Computed values

the conversion of aqueous [Zn(H2O)6]²⁺ to [Zn(C6H5O3)(H2O)4]⁺ with uptake of one C6H5O3⁻ and loss of 2 H2O (ligand, in any protonation state: maltolate) was studied in ωB97M-V/SMD//B3LYP-D4 with no outer waters (remark: this method missed its lab check; the method's mean absolute error on like measurements is 8.1 log units), where its log10 of the association constant at 25 °C equals 14.9 and its standard Gibbs free energy of reaction at 25 °C equals -84.8 kJ mol⁻¹.